LDA predicts that Sc2Se3 in #148 has a m_e* of 1.03 m_0.
PBEsol predicts that AgAlSeTe in I212121 has a m_e* of 0.11 m_0.